Compound, Symmetry, Method, Remark, Mixing energy relative to InYTe₂ and InSbTe₂ in the R3m structure [meV atom⁻¹]
In₃Y₂SbTe₆, Cm, optB88-vdW, doubtful: it includes the strain energy of another functional's geometry, 7.447